Relaxed structures from a DFT study of interstitial F at the coincidence interface of B20 CoSi(001) with two sheets of graphene

They can include metastable forms and reference structures, such as a clean host or a free molecule. Learned potentials proposed many of the starting structures, and made any amorphous part.

A periodic cell (C60Co48FSi48), relaxed in r2SCAN+rVV10 with the first 46 atoms held:
157
Lattice="8.7486 0 0 0 8.7486 0 1.9064 1.4703 21.3063" pbc="T T T"
C 3.593 1.201 15.536
C 2.238 1.596 15.544
C 1.842 2.95 15.548
C 3.99 8.596 15.549
C 5.925 1.786 15.564
C 4.571 2.179 15.555
C 8.259 2.369 15.584
C 6.903 2.764 15.576
C 9.238 3.348 15.565
C 4.177 3.535 15.566
C 2.821 3.928 15.556
C 6.508 4.119 15.555
C 5.155 4.514 15.559
C 8.843 4.702 15.559
C 7.488 5.097 15.554
C 2.426 5.284 15.564
C 9.821 5.679 15.573
C 4.761 5.868 15.554
C 3.407 6.262 15.568
C 7.092 6.451 15.572
C 5.738 6.847 15.556
C 9.427 7.034 15.595
C 8.072 7.43 15.605
C 3.01 7.617 15.573
C 1.655 8.012 15.579
C 5.343 8.201 15.555
C 7.677 8.786 15.586
C 6.32 9.18 15.57
C 10.008 9.366 15.568
C 8.655 9.762 15.577
Co 3.533 2.921 18.769
Co 7.903 2.899 18.754
Si 2.714 5.113 18.761
Si 7.092 5.099 18.757
Co 3.523 7.294 18.759
Co 7.903 7.28 18.751
Si 2.715 9.491 18.763
Si 7.088 9.472 18.757
Si 5.713 2.848 19.347
Si 10.085 2.848 19.347
Si 5.711 7.226 19.334
Si 10.083 7.224 19.342
Co 4.876 5.074 19.565
Co 9.248 5.068 19.566
Co 4.873 9.445 19.571
Co 9.249 9.444 19.57
Co 3.858 0.489 0.406
Co 8.232 0.489 0.407
Si 2.979 2.716 0.355
Si 7.353 2.715 0.356
Co 3.858 4.864 0.404
Co 8.232 4.864 0.405
Si 2.979 7.089 0.357
Si 7.353 7.089 0.357
Co 1.658 1.399 1.689
Co 6.032 1.397 1.688
Si 0.792 3.545 1.732
Si 5.166 3.543 1.731
Co 1.658 5.773 1.688
Co 6.033 5.772 1.686
Si 0.792 7.919 1.734
Si 5.166 7.917 1.733
Si 3.8 1.353 2.54
Si 8.173 1.355 2.539
Si 3.8 5.729 2.536
Si 8.175 5.729 2.539
Co 2.93 3.587 2.583
Co 7.305 3.589 2.584
Co 2.931 7.963 2.588
Co 7.305 7.962 2.586
Si 1.611 0.534 3.907
Si 5.986 0.533 3.909
Co 0.742 2.678 3.859
Co 5.119 2.675 3.859
Si 1.614 4.909 3.909
Si 5.99 4.909 3.905
Co 0.745 7.049 3.864
Co 5.117 7.049 3.862
Si 2.98 2.719 4.711
Si 7.355 2.722 4.715
Co 3.847 4.859 4.749
Si 2.98 7.096 4.722
Si 7.354 7.096 4.715
Co 3.845 0.486 4.766
Co 8.217 0.492 4.758
Co 8.223 4.866 4.764
Co 1.659 1.407 6.031
Co 6.046 1.4 6.041
Co 1.687 5.771 6.047
Co 6.056 5.771 6.031
Si 5.172 3.545 6.09
Si 0.793 3.554 6.095
Si 0.791 7.916 6.087
Si 5.167 7.923 6.097
Si 8.171 1.347 6.902
Si 3.806 1.358 6.894
Co 2.929 3.574 6.906
Co 7.298 3.579 6.911
Si 3.839 5.692 6.876
Si 8.18 5.714 6.914
Co 2.923 7.938 6.949
Co 7.301 7.948 6.913
Co 0.773 2.68 8.194
Co 5.173 2.679 8.192
Co 0.779 7.026 8.179
Co 5.153 7.036 8.177
Si 1.583 9.307 8.294
Si 6.011 4.894 8.438
Si 5.998 9.267 8.411
Si 1.623 4.863 8.456
Si 2.999 2.646 9.023
Si 7.374 2.629 9.011
Co 3.84 4.8 8.985
Co 8.19 4.821 9.016
Si 2.983 6.87 8.966
Si 7.37 7.002 9.015
Co 8.185 9.196 9.001
Co 3.828 9.293 8.98
F 2.973 7.896 10.274
C 7.21 1.33 12.291
C 5.854 1.723 12.292
C 9.545 1.914 12.34
C 8.191 2.308 12.288
C 3.127 2.495 12.345
C 1.774 2.893 12.322
C 5.46 3.079 12.278
C 4.106 3.473 12.302
C 7.794 3.664 12.252
C 6.438 4.059 12.267
C 1.38 4.249 12.298
C 8.775 4.644 12.266
C 3.712 4.83 12.342
C 6.044 5.413 12.312
C 8.38 6 12.302
C 7.023 6.392 12.313
C 6.625 7.745 12.332
C 7.606 8.724 12.312
C 3.521 1.14 12.426
C 2.357 5.228 12.372
C 4.691 5.81 12.387
C 9.359 6.975 12.393
C 5.271 8.139 12.404
C 8.962 8.33 12.379
C 1.192 9.309 12.434
C 4.876 9.494 12.37
C 1.962 6.58 12.48
C 4.295 7.161 12.501
C 2.544 8.914 12.54
C 2.94 7.555 12.591
Co 2.643 4.162 20.848
Co 7.019 4.157 20.846
Si 7.899 6.39 20.849
Co 2.643 8.535 20.847
Co 7.018 8.53 20.846
Si 3.525 2.019 20.856
Si 7.898 2.015 20.852
Si 3.525 6.395 20.852

A periodic cell (C60Co48FSi48), relaxed in r2SCAN+rVV10 with the first 46 atoms held:
157
Lattice="8.7486 0 0 0 8.7486 0 1.9064 1.4703 21.3063" pbc="T T T"
C 3.593 1.201 15.536
C 2.238 1.596 15.544
C 1.842 2.95 15.548
C 3.99 8.596 15.549
C 5.925 1.786 15.564
C 4.571 2.179 15.555
C 8.259 2.369 15.584
C 6.903 2.764 15.576
C 9.238 3.348 15.565
C 4.177 3.535 15.566
C 2.821 3.928 15.556
C 6.508 4.119 15.555
C 5.155 4.514 15.559
C 8.843 4.702 15.559
C 7.488 5.097 15.554
C 2.426 5.284 15.564
C 9.821 5.679 15.573
C 4.761 5.868 15.554
C 3.407 6.262 15.568
C 7.092 6.451 15.572
C 5.738 6.847 15.556
C 9.427 7.034 15.595
C 8.072 7.43 15.605
C 3.01 7.617 15.573
C 1.655 8.012 15.579
C 5.343 8.201 15.555
C 7.677 8.786 15.586
C 6.32 9.18 15.57
C 10.008 9.366 15.568
C 8.655 9.762 15.577
Co 3.533 2.921 18.769
Co 7.903 2.899 18.754
Si 2.714 5.113 18.761
Si 7.092 5.099 18.757
Co 3.523 7.294 18.759
Co 7.903 7.28 18.751
Si 2.715 9.491 18.763
Si 7.088 9.472 18.757
Si 5.713 2.848 19.347
Si 10.085 2.848 19.347
Si 5.711 7.226 19.334
Si 10.083 7.224 19.342
Co 4.876 5.074 19.565
Co 9.248 5.068 19.566
Co 4.873 9.445 19.571
Co 9.249 9.444 19.57
Co 3.855 0.492 0.405
Co 8.229 0.492 0.406
Si 2.976 2.719 0.356
Si 7.35 2.718 0.357
Co 3.855 4.866 0.405
Co 8.229 4.866 0.405
Si 2.977 7.09 0.357
Si 7.35 7.091 0.357
Co 1.653 1.403 1.689
Co 6.028 1.401 1.687
Si 0.787 3.548 1.734
Si 5.161 3.547 1.733
Co 1.653 5.776 1.688
Co 6.027 5.774 1.687
Si 0.788 7.922 1.733
Si 5.162 7.921 1.732
Si 3.795 1.36 2.537
Si 8.17 1.359 2.54
Si 3.795 5.732 2.539
Si 8.168 5.733 2.538
Co 2.926 3.593 2.588
Co 7.3 3.592 2.586
Co 2.925 7.966 2.583
Co 7.3 7.968 2.584
Si 1.607 0.541 3.91
Si 5.983 0.54 3.905
Co 0.738 2.681 3.864
Co 5.109 2.681 3.863
Si 1.604 4.914 3.907
Si 5.979 4.913 3.909
Co 0.735 7.058 3.86
Co 5.112 7.055 3.86
Co 3.839 0.492 4.75
Si 2.973 2.728 4.722
Si 7.346 2.729 4.716
Si 2.973 7.1 4.712
Si 7.347 7.103 4.715
Co 8.215 0.499 4.764
Co 3.838 4.867 4.766
Co 8.21 4.873 4.759
Co 1.677 1.405 6.047
Co 6.045 1.405 6.032
Co 1.65 5.79 6.029
Co 6.038 5.783 6.041
Si 0.782 3.549 6.087
Si 5.157 3.557 6.098
Si 0.784 7.937 6.095
Si 5.162 7.926 6.09
Si 3.827 1.329 6.877
Si 8.168 1.347 6.914
Co 2.912 3.572 6.948
Co 7.291 3.585 6.913
Si 3.797 5.741 6.894
Si 8.163 5.732 6.902
Co 2.919 7.957 6.906
Co 7.288 7.96 6.912
Co 0.766 2.659 8.175
Co 5.142 2.675 8.181
Co 0.762 7.069 8.196
Co 5.161 7.063 8.192
Si 1.576 4.945 8.29
Si 5.99 4.902 8.423
Si 5.995 9.279 8.426
Si 1.608 9.25 8.454
Si 2.973 2.512 8.972
Si 7.361 2.644 9.014
Co 8.185 4.832 8.999
Co 3.816 4.929 8.979
Si 2.989 7.031 9.024
Si 7.361 7.007 9.015
Co 3.827 9.189 8.983
Co 8.168 9.204 9.019
F 2.932 3.543 10.274
C 7.679 8.676 12.25
C 7.284 1.283 12.291
C 5.929 1.677 12.336
C 8.263 2.26 12.344
C 7.866 3.614 12.345
C 6.116 5.362 12.336
C 8.451 5.947 12.3
C 7.094 6.34 12.282
C 9.43 6.925 12.3
C 4.367 7.112 12.334
C 3.014 7.508 12.34
C 6.699 7.696 12.259
C 5.344 8.091 12.289
C 9.036 8.28 12.27
C 2.617 8.863 12.349
C 1.264 9.259 12.334
C 4.951 9.447 12.326
C 3.596 1.095 12.397
C 9.618 1.866 12.386
C 5.532 3.03 12.401
C 6.511 4.009 12.355
C 8.848 4.592 12.356
C 2.429 5.175 12.446
C 4.761 5.757 12.37
C 2.034 6.528 12.356
C 3.202 2.444 12.516
C 1.845 2.84 12.494
C 4.182 3.424 12.503
C 1.45 4.197 12.455
C 3.785 4.78 12.468
Co 2.641 4.164 20.848
Co 7.017 4.158 20.847
Si 7.896 6.391 20.849
Co 2.64 8.536 20.848
Co 7.016 8.531 20.846
Si 3.523 2.021 20.856
Si 7.896 2.016 20.852
Si 3.523 6.396 20.852

A periodic cell (C60Co48FSi48), relaxed in r2SCAN+rVV10 with the first 46 atoms held:
157
Lattice="8.7486 0 0 0 8.7486 0 1.9064 1.4703 21.3063" pbc="T T T"
C 3.593 1.201 15.536
C 2.238 1.596 15.544
C 1.842 2.95 15.548
C 3.99 8.596 15.549
C 5.925 1.786 15.564
C 4.571 2.179 15.555
C 8.259 2.369 15.584
C 6.903 2.764 15.576
C 9.238 3.348 15.565
C 4.177 3.535 15.566
C 2.821 3.928 15.556
C 6.508 4.119 15.555
C 5.155 4.514 15.559
C 8.843 4.702 15.559
C 7.488 5.097 15.554
C 2.426 5.284 15.564
C 9.821 5.679 15.573
C 4.761 5.868 15.554
C 3.407 6.262 15.568
C 7.092 6.451 15.572
C 5.738 6.847 15.556
C 9.427 7.034 15.595
C 8.072 7.43 15.605
C 3.01 7.617 15.573
C 1.655 8.012 15.579
C 5.343 8.201 15.555
C 7.677 8.786 15.586
C 6.32 9.18 15.57
C 10.008 9.366 15.568
C 8.655 9.762 15.577
Co 3.533 2.921 18.769
Co 7.903 2.899 18.754
Si 2.714 5.113 18.761
Si 7.092 5.099 18.757
Co 3.523 7.294 18.759
Co 7.903 7.28 18.751
Si 2.715 9.491 18.763
Si 7.088 9.472 18.757
Si 5.713 2.848 19.347
Si 10.085 2.848 19.347
Si 5.711 7.226 19.334
Si 10.083 7.224 19.342
Co 4.876 5.074 19.565
Co 9.248 5.068 19.566
Co 4.873 9.445 19.571
Co 9.249 9.444 19.57
Co 3.858 0.49 0.411
Co 8.232 0.49 0.411
Si 2.979 2.718 0.358
Si 7.353 2.717 0.36
Co 3.859 4.865 0.409
Co 8.232 4.866 0.409
Si 2.98 7.091 0.36
Si 7.353 7.091 0.361
Co 1.66 1.401 1.694
Co 6.032 1.399 1.693
Si 0.793 3.547 1.737
Si 5.167 3.546 1.737
Co 1.659 5.776 1.693
Co 6.032 5.774 1.693
Si 0.793 7.921 1.74
Si 5.166 7.919 1.74
Si 3.801 1.356 2.546
Si 8.174 1.357 2.545
Si 3.801 5.732 2.546
Si 8.174 5.732 2.544
Co 2.932 3.591 2.59
Co 7.304 3.592 2.591
Co 2.932 7.965 2.595
Co 7.304 7.966 2.595
Si 1.613 0.538 3.916
Si 5.986 0.537 3.918
Co 0.743 2.68 3.864
Co 5.119 2.68 3.868
Si 1.616 4.913 3.912
Si 5.989 4.914 3.919
Co 0.743 7.053 3.87
Co 5.117 7.052 3.874
Si 2.982 2.726 4.72
Si 7.355 2.724 4.721
Si 2.981 7.102 4.73
Si 7.354 7.1 4.728
Co 3.846 0.492 4.775
Co 8.223 0.495 4.771
Co 3.85 4.87 4.776
Co 8.222 4.869 4.765
Co 1.68 1.409 6.043
Co 6.042 1.407 6.047
Co 1.688 5.771 6.041
Si 0.802 3.554 6.089
Si 5.173 3.555 6.106
Co 6.05 5.779 6.057
Si 0.799 7.928 6.102
Si 5.166 7.924 6.113
Si 8.18 1.346 6.914
Si 3.808 1.353 6.914
Co 2.939 3.585 6.912
Co 7.301 3.582 6.917
Si 3.812 5.722 6.93
Si 8.189 5.716 6.903
Co 2.916 7.961 6.939
Co 7.307 7.955 6.924
Co 0.778 2.673 8.168
Co 5.169 2.671 8.211
Co 0.796 7.016 8.172
Co 5.159 7.04 8.218
Si 1.649 4.885 8.44
Si 5.99 9.267 8.386
Si 6.01 4.885 8.456
Si 1.638 9.28 8.515
Si 3 2.645 9.016
Si 7.378 2.657 9.022
Co 3.826 4.825 9.033
Co 8.219 4.82 9.001
Si 3.006 6.999 9.038
Si 7.377 6.976 9.014
Co 3.841 9.211 9.006
Co 8.126 9.183 9.021
F 1.022 9.214 10.156
C 4.091 3.395 12.241
C 3.696 4.752 12.223
C 4.676 5.732 12.243
C 3.506 1.062 12.345
C 5.843 1.647 12.29
C 3.112 2.418 12.315
C 5.446 3.001 12.254
C 7.78 3.585 12.307
C 6.424 3.981 12.263
C 1.363 4.168 12.294
C 8.759 4.566 12.29
C 2.34 5.148 12.269
C 6.03 5.335 12.253
C 8.364 5.922 12.311
C 7.008 6.315 12.299
C 1.946 6.502 12.346
C 4.28 7.086 12.302
C 6.614 7.669 12.319
C 5.26 8.063 12.299
C 4.863 9.417 12.289
C 7.196 1.253 12.367
C 8.177 2.232 12.393
C 1.757 2.813 12.354
C 9.341 6.9 12.389
C 2.926 7.481 12.374
C 7.594 8.647 12.397
C 9.53 1.837 12.463
C 8.947 8.252 12.482
C 2.53 8.835 12.453
C 1.177 9.231 12.535
Co 2.643 4.163 20.85
Co 7.019 4.158 20.848
Co 2.642 8.536 20.85
Co 7.018 8.53 20.848
Si 3.525 2.02 20.859
Si 7.898 2.016 20.855
Si 3.526 6.396 20.854
Si 7.899 6.391 20.852

A periodic cell (C60Co48FSi48), relaxed in r2SCAN+rVV10 with the first 46 atoms held:
157
Lattice="8.7486 0 0 0 8.7486 0 1.9064 1.4703 21.3063" pbc="T T T"
C 3.593 1.201 15.536
C 2.238 1.596 15.544
C 1.842 2.95 15.548
C 3.99 8.596 15.549
C 5.925 1.786 15.564
C 4.571 2.179 15.555
C 8.259 2.369 15.584
C 6.903 2.764 15.576
C 9.238 3.348 15.565
C 4.177 3.535 15.566
C 2.821 3.928 15.556
C 6.508 4.119 15.555
C 5.155 4.514 15.559
C 8.843 4.702 15.559
C 7.488 5.097 15.554
C 2.426 5.284 15.564
C 9.821 5.679 15.573
C 4.761 5.868 15.554
C 3.407 6.262 15.568
C 7.092 6.451 15.572
C 5.738 6.847 15.556
C 9.427 7.034 15.595
C 8.072 7.43 15.605
C 3.01 7.617 15.573
C 1.655 8.012 15.579
C 5.343 8.201 15.555
C 7.677 8.786 15.586
C 6.32 9.18 15.57
C 10.008 9.366 15.568
C 8.655 9.762 15.577
Co 3.533 2.921 18.769
Co 7.903 2.899 18.754
Si 2.714 5.113 18.761
Si 7.092 5.099 18.757
Co 3.523 7.294 18.759
Co 7.903 7.28 18.751
Si 2.715 9.491 18.763
Si 7.088 9.472 18.757
Si 5.713 2.848 19.347
Si 10.085 2.848 19.347
Si 5.711 7.226 19.334
Si 10.083 7.224 19.342
Co 4.876 5.074 19.565
Co 9.248 5.068 19.566
Co 4.873 9.445 19.571
Co 9.249 9.444 19.57
Co 3.855 0.489 0.409
Co 8.229 0.489 0.41
Si 2.975 2.716 0.358
Si 7.35 2.715 0.36
Co 3.855 4.863 0.408
Co 8.229 4.862 0.409
Si 2.976 7.088 0.359
Si 7.35 7.088 0.359
Co 1.653 1.399 1.694
Co 6.028 1.397 1.691
Si 0.786 3.543 1.74
Si 5.161 3.542 1.738
Co 1.653 5.771 1.693
Co 6.028 5.77 1.691
Si 0.787 7.917 1.738
Si 5.161 7.916 1.735
Si 3.794 1.353 2.544
Si 8.169 1.353 2.546
Si 3.794 5.726 2.542
Si 8.169 5.726 2.545
Co 2.925 3.587 2.594
Co 7.3 3.586 2.594
Co 2.925 7.962 2.59
Co 7.3 7.961 2.59
Si 1.607 0.534 3.918
Si 5.982 0.532 3.911
Co 0.735 2.672 3.873
Co 5.109 2.673 3.868
Si 1.604 4.906 3.917
Si 5.979 4.907 3.914
Co 0.736 7.049 3.867
Co 5.109 7.048 3.863
Si 2.971 2.719 4.726
Si 7.346 2.721 4.729
Si 2.972 7.092 4.721
Si 7.348 7.093 4.718
Co 3.838 0.489 4.764
Co 8.216 0.488 4.773
Co 3.84 4.864 4.769
Co 8.212 4.859 4.773
Co 6.051 1.389 6.038
Co 1.658 5.774 6.046
Co 6.045 5.777 6.04
Co 1.665 1.397 6.056
Si 0.782 3.542 6.112
Si 5.162 3.548 6.101
Si 0.788 7.92 6.106
Si 5.164 7.92 6.089
Si 3.801 1.335 6.904
Si 8.174 1.338 6.923
Co 2.921 3.574 6.922
Co 7.278 3.579 6.937
Si 3.795 5.714 6.912
Si 8.171 5.716 6.914
Co 2.917 7.949 6.918
Co 7.301 7.946 6.911
Co 5.158 2.633 8.169
Co 0.772 2.654 8.215
Co 0.782 7.035 8.211
Co 5.14 7.038 8.171
Si 1.607 4.882 8.393
Si 6.004 9.25 8.43
Si 1.621 9.251 8.449
Si 6 4.893 8.531
Si 2.991 2.605 9.017
Si 7.369 2.607 9.028
Co 3.745 4.806 9.016
Co 8.204 4.817 9.008
Si 2.991 7.022 9.028
Si 7.36 7.002 9.013
Co 3.824 9.194 9.008
Co 8.185 9.182 9.017
F 5.378 4.809 10.165
C 3.618 1.172 12.28
C 7.304 1.36 12.306
C 5.95 1.757 12.331
C 9.637 1.944 12.271
C 8.284 2.338 12.317
C 3.224 2.528 12.31
C 1.868 2.922 12.29
C 1.473 4.276 12.305
C 8.867 4.671 12.316
C 2.452 5.253 12.345
C 8.47 6.026 12.322
C 2.054 6.608 12.315
C 9.449 7.003 12.282
C 3.034 7.586 12.322
C 6.719 7.773 12.329
C 5.367 8.169 12.333
C 9.054 8.358 12.256
C 7.698 8.753 12.271
C 2.639 8.941 12.27
C 1.284 9.337 12.254
C 4.973 9.524 12.294
C 5.556 3.109 12.411
C 4.201 3.505 12.397
C 7.886 3.692 12.365
C 3.805 4.86 12.424
C 7.114 6.419 12.385
C 4.389 7.19 12.385
C 6.534 4.088 12.458
C 6.139 5.443 12.486
C 4.783 5.839 12.472
Co 2.641 4.162 20.85
Co 7.016 4.157 20.848
Co 2.64 8.534 20.849
Co 7.016 8.529 20.847
Si 3.522 2.019 20.858
Si 7.896 2.014 20.854
Si 3.523 6.394 20.854
Si 7.896 6.389 20.851

A periodic cell (C60Co48FSi48), relaxed in r2SCAN+rVV10 with the first 46 atoms held:
157
Lattice="8.7486 0 0 0 8.7486 0 1.9064 1.4703 21.3063" pbc="T T T"
C 3.593 1.201 15.536
C 2.238 1.596 15.544
C 1.842 2.95 15.548
C 3.99 8.596 15.549
C 5.925 1.786 15.564
C 4.571 2.179 15.555
C 8.259 2.369 15.584
C 6.903 2.764 15.576
C 9.238 3.348 15.565
C 4.177 3.535 15.566
C 2.821 3.928 15.556
C 6.508 4.119 15.555
C 5.155 4.514 15.559
C 8.843 4.702 15.559
C 7.488 5.097 15.554
C 2.426 5.284 15.564
C 9.821 5.679 15.573
C 4.761 5.868 15.554
C 3.407 6.262 15.568
C 7.092 6.451 15.572
C 5.738 6.847 15.556
C 9.427 7.034 15.595
C 8.072 7.43 15.605
C 3.01 7.617 15.573
C 1.655 8.012 15.579
C 5.343 8.201 15.555
C 7.677 8.786 15.586
C 6.32 9.18 15.57
C 10.008 9.366 15.568
C 8.655 9.762 15.577
Co 3.533 2.921 18.769
Co 7.903 2.899 18.754
Si 2.714 5.113 18.761
Si 7.092 5.099 18.757
Co 3.523 7.294 18.759
Co 7.903 7.28 18.751
Si 2.715 9.491 18.763
Si 7.088 9.472 18.757
Si 5.713 2.848 19.347
Si 10.085 2.848 19.347
Si 5.711 7.226 19.334
Si 10.083 7.224 19.342
Co 4.876 5.074 19.565
Co 9.248 5.068 19.566
Co 4.873 9.445 19.571
Co 9.249 9.444 19.57
Co 3.854 0.493 0.409
Co 8.228 0.493 0.409
Si 2.975 2.72 0.358
Si 7.349 2.719 0.36
Co 3.854 4.867 0.408
Co 8.227 4.867 0.408
Si 2.976 7.091 0.359
Si 7.348 7.091 0.36
Co 1.652 1.404 1.692
Co 6.026 1.403 1.691
Si 0.786 3.549 1.738
Si 5.159 3.547 1.738
Co 1.652 5.777 1.691
Co 6.025 5.775 1.69
Si 0.786 7.923 1.736
Si 5.16 7.921 1.736
Si 3.793 1.36 2.544
Si 8.166 1.361 2.543
Si 3.793 5.733 2.543
Si 8.166 5.734 2.542
Co 2.924 3.594 2.592
Co 7.296 3.595 2.593
Co 2.925 7.968 2.589
Co 7.296 7.969 2.589
Si 1.606 0.542 3.91
Si 5.979 0.543 3.916
Co 0.733 2.683 3.868
Co 5.107 2.681 3.872
Si 1.604 4.916 3.914
Si 5.976 4.915 3.916
Co 0.733 7.057 3.863
Co 5.108 7.058 3.866
Si 2.969 2.732 4.728
Si 7.343 2.729 4.725
Si 2.971 7.104 4.718
Si 7.344 7.102 4.719
Co 3.838 0.5 4.773
Co 8.21 0.499 4.762
Co 3.835 4.871 4.773
Co 8.212 4.873 4.767
Co 1.673 1.401 6.039
Co 1.668 5.789 6.04
Co 6.028 5.786 6.044
Co 6.036 1.41 6.054
Si 0.786 3.56 6.101
Si 5.152 3.555 6.11
Si 0.788 7.933 6.087
Si 5.158 7.932 6.103
Si 8.173 1.346 6.901
Si 3.796 1.356 6.923
Co 2.902 3.594 6.934
Co 7.291 3.586 6.92
Si 3.792 5.731 6.916
Si 8.168 5.726 6.908
Co 2.924 7.964 6.911
Co 7.287 7.96 6.914
Co 0.78 2.648 8.17
Co 5.142 2.673 8.215
Co 0.762 7.056 8.166
Co 5.149 7.051 8.208
Si 5.973 4.897 8.389
Si 1.627 9.264 8.434
Si 5.989 9.266 8.441
Si 1.624 4.91 8.531
Si 2.988 2.634 9.033
Si 7.362 2.611 9.01
Co 3.821 4.84 9.014
Co 8.116 4.811 9.005
Si 2.983 7.028 9.018
Si 7.357 7.027 9.018
Co 3.809 9.212 9.021
Co 8.191 9.196 9
F 0.98 4.881 10.165
C 5.397 8.083 12.249
C 5.003 9.439 12.224
C 3.646 1.086 12.251
C 7.336 1.276 12.279
C 5.981 1.67 12.252
C 3.251 2.441 12.318
C 5.585 3.024 12.28
C 4.231 3.418 12.302
C 6.563 4.003 12.34
C 3.832 4.773 12.325
C 6.167 5.356 12.33
C 4.813 5.752 12.296
C 4.418 7.105 12.284
C 3.062 7.498 12.301
C 6.751 7.688 12.285
C 9.085 8.271 12.312
C 7.73 8.668 12.28
C 2.667 8.854 12.278
C 1.314 9.252 12.303
C 9.668 1.858 12.352
C 8.314 2.253 12.356
C 1.897 2.837 12.402
C 7.919 3.608 12.409
C 2.479 5.166 12.427
C 8.5 5.939 12.44
C 7.147 6.334 12.355
C 2.084 6.521 12.383
C 9.479 6.916 12.385
C 1.503 4.188 12.498
C 8.895 4.584 12.503
Co 7.016 4.159 20.848
Co 2.639 8.537 20.849
Co 7.015 8.531 20.847
Si 3.522 2.021 20.858
Si 7.895 2.017 20.854
Co 2.64 4.164 20.85
Si 3.522 6.396 20.854
Si 7.896 6.392 20.851

A slab (C60Co48FSi48, net moment 0.1 μB), relaxed in r2SCAN+rVV10 with the first 46 atoms held:
157
Lattice="8.7486 0 0 0 8.7486 0 0 0 31.25" pbc="T T F"
C 6.32 0.431 9.846
C 1.259 0.617 9.844
C 3.593 1.201 9.812
C 2.238 1.596 9.82
C 5.925 1.786 9.84
C 4.571 2.179 9.831
C 1.842 2.95 9.824
C 0.489 3.348 9.842
C 4.177 3.535 9.842
C 2.821 3.928 9.833
C 6.508 4.119 9.832
C 5.155 4.514 9.836
C 0.094 4.702 9.836
C 7.488 5.097 9.831
C 2.426 5.284 9.84
C 1.072 5.679 9.85
C 4.761 5.868 9.831
C 3.407 6.262 9.844
C 7.092 6.451 9.848
C 5.738 6.847 9.833
C 3.01 7.617 9.849
C 5.343 8.201 9.832
C 3.99 8.596 9.825
C 7.677 0.037 9.863
C 8.655 1.013 9.854
C 8.259 2.369 9.861
C 6.903 2.764 9.853
C 0.678 7.034 9.872
C 8.072 7.43 9.881
C 1.655 8.012 9.856
Si 2.715 0.742 13.039
Si 7.088 0.723 13.034
Co 3.533 2.921 13.045
Co 7.903 2.899 13.03
Si 2.714 5.113 13.038
Si 7.092 5.099 13.033
Co 3.523 7.294 13.036
Co 7.903 7.28 13.028
Si 1.336 2.848 13.624
Si 5.713 2.848 13.624
Si 1.334 7.224 13.619
Si 5.711 7.226 13.61
Co 0.5 0.695 13.847
Co 4.873 0.696 13.848
Co 0.499 5.068 13.842
Co 4.876 5.074 13.842
C 2.607 0.141 6.484
C 1.252 0.536 6.487
C 4.94 0.724 6.482
C 3.585 1.119 6.481
C 7.273 1.308 6.488
C 5.918 1.703 6.484
C 0.857 1.891 6.486
C 8.251 2.286 6.488
C 3.19 2.474 6.48
C 1.836 2.869 6.482
C 5.523 3.057 6.483
C 4.169 3.453 6.481
C 7.856 3.641 6.487
C 6.502 4.036 6.485
C 1.44 4.224 6.484
C 0.086 4.619 6.486
C 3.773 4.807 6.483
C 2.419 5.202 6.484
C 6.106 5.39 6.485
C 4.752 5.785 6.484
C 8.439 5.974 6.489
C 7.085 6.369 6.488
C 2.024 6.557 6.487
C 0.669 6.952 6.49
C 4.357 7.14 6.484
C 3.002 7.535 6.485
C 6.69 7.723 6.487
C 5.335 8.118 6.484
C 0.274 8.307 6.49
C 7.668 8.702 6.49
Co 7.006 4.149 15.148
Co 7.005 8.523 15.148
Si 3.519 2.003 15.161
Si 7.894 1.998 15.158
Co 2.631 4.155 15.15
Si 3.52 6.379 15.156
Si 7.894 6.375 15.154
Co 2.63 8.528 15.15
Co 1.385 1.938 16.027
Co 5.76 1.937 16.027
Si 0.498 4.177 15.965
Si 4.873 4.178 15.963
Co 1.385 6.312 16.025
Co 5.761 6.311 16.025
Si 0.498 8.551 15.966
Si 4.873 8.551 15.965
Co 3.567 2.859 17.31
Co 7.941 2.858 17.309
Co 3.566 7.234 17.309
Co 7.941 7.233 17.308
Si 2.697 0.629 17.367
Si 7.072 0.628 17.366
Si 2.698 5.004 17.364
Si 7.071 5.003 17.364
Co 0.46 0.677 18.224
Co 4.835 0.676 18.222
Si 1.331 2.813 18.172
Si 5.705 2.813 18.173
Co 0.46 5.052 18.221
Co 4.834 5.053 18.221
Si 1.33 7.189 18.172
Si 5.706 7.189 18.172
Co 2.643 4.133 19.498
Co 7.018 4.133 19.497
Si 3.518 6.37 19.549
Co 2.641 8.507 19.504
Co 7.018 8.508 19.503
Si 3.517 1.992 19.552
Si 7.891 1.994 19.553
Si 7.892 6.37 19.551
Co 1.379 1.947 20.417
Co 5.751 1.947 20.418
Si 0.507 4.181 20.357
Si 4.886 4.184 20.359
Co 1.377 6.323 20.409
Co 5.753 6.326 20.415
Si 0.509 8.561 20.37
Si 4.883 8.559 20.363
Co 3.578 2.873 21.684
Co 7.944 2.869 21.692
Co 3.575 7.248 21.686
Co 7.95 7.249 21.692
Si 2.678 0.631 21.774
Si 7.061 0.634 21.767
Si 2.69 5.012 21.754
Si 7.058 5.008 21.754
Co 0.439 0.639 22.61
Co 4.81 0.66 22.583
Si 1.328 2.817 22.553
Si 5.696 2.809 22.578
Co 0.441 5.033 22.562
Co 4.821 5.036 22.576
Si 1.325 7.179 22.567
Si 5.696 7.186 22.576
Co 2.704 4.114 23.845
Co 7.059 4.115 23.855
Co 2.654 8.473 23.871
Co 7.048 8.478 23.857
Si 3.551 1.954 24.13
Si 7.912 1.967 24.075
Si 3.56 6.345 24.129
Si 7.939 6.36 24.113
Co 1.368 1.924 24.608
Co 5.737 1.901 24.702
Si 0.55 4.089 24.704
Si 4.92 4.108 24.742
Co 1.381 6.239 24.66
Co 5.745 6.276 24.694
Si 4.9 8.478 24.748
Si 0.546 8.438 24.897
F 0.23 8.594 26.483
